First-principles data

Calculations on Y3PdCu2 (Cmmm) with r2SCAN yield an unscreened Drude plasma frequency ħω_p of 4.89 eV, a lowest principal unscreened plasma frequency of 4.40 eV, a ħω of the lowest plasmon of 11.67 eV, a Q_LSP (−ε′/ε″) at 633 nm of 0.47, a total solar absorptance of an opaque surface of 39 % and a visible light transmission (VLT) through a 10 nm film of 50 %.
Calculations on HfFe4As2 (P4_2/mnm) with r2SCAN yield a Bader partial charge averaged over Hf sites of 1.68 e, a Bader partial charge averaged over Fe sites of 0.17 e and a Bader partial charge averaged over As sites of -1.18 e.